Calculated properties

clean NiSi(010) surface (indexed in Pnma with b as the shortest axis), surface Ni atom (bonded to H and 4 Si, and to Al of the adsorbate; 0.1 Å above the adsorbate-free surface's top heavy atom) beside reacted AlH3(NMe3) (split into C3H11AlN (on Ni and Si) and H (on Si)), adsorbed at a surface density of 0.89 × 10¹⁴ per cm² | PBEsol ΔSCF on r²SCAN+rVV10 geometries (remark: its lab check passed, but had no case like this; the thin slab distorts; the surface is metastable, as it has a lower form; other products may be lower) | core-level Ni 2p3/2 binding-energy shift (relative to the substrate's own line): -0.16 eV